Simulation summary

MgCdZn5Te7 (space group R3m)
functional: HSE06
lowest Γ-point phonon frequency excluding acoustic modes (imaginary reported as negative): 20.32 1/cm

VZnAgO4 (space group I-4), +1.6% biaxial strain in the (100) plane, other dimensions held
functional: LDA
calculated E_g^dir: 2.074 eV

Hg3PbS2Te2 (space group R3m)
functional: PET-MAD-S 1.6 (machine-learned potential)
heat of formation: -0.20 eV per atom

PdHfSi (space group P-6m2)
functional: r²SCAN
density ρ: 10.67 g/cc
mean nearest-neighbor separation: 2.598 angstrom
unit-cell parameter a: 4.234 angstrom
c: 3.139 angstrom
average distance from the Hf site to its 14 nearest neighbors: 2.938 angstrom